- Ga2NSb (space group R3m, no. 160): PET-MAD-S 1.6 (machine-learned potential) formation energy from the elements 0.12 eV/atom